Crystal & Case & Functional & Remark & Change in the ferromagnetic slab's spin moment on coating [μB per molecule] \\
\hline
clean Co(0001) & ordered monolayer of the sulfonic acid C18H38O3S (R-SO3H → RSO3* + ½ H2, R = octadecyl), 3.81 molecules per square nanometre, with 1 in the computational cell & optB88-vdW on rev-vdW-DF2 geometries & not checked against measurements; uncertain by about 0.2 μB & 0.0 \\